(101)-oriented alpha-cristobalite SiO2 with 4.9 Q3 Si-OH surface sites per nm², band of the Sn-O stretch of OH bonded to Hf and Sn (one mode per cell) at the reacting site after the step Sn-O-H* + HfCl4 → Sn-O-HfCl3* + HCl (earlier: SnCl4 binds at O-H and loses Cl as HCl, then H2O replaces the grafted group's Cl with OH, releasing HCl (three times)), 1.6 nm² cell | r2SCAN+rVV10 (remark: not checked against measurements; the product may have lower forms; less sure, as it couples to atoms that were held) | out-of-plane IR intensity per cell 1.2 km/mol